First-principles data

formula & symmetry & theory & theoretical minimum direct band gap [eV] \\
\hline
InGa3P4 & Cm & PBE0@PBE & 2.711 \\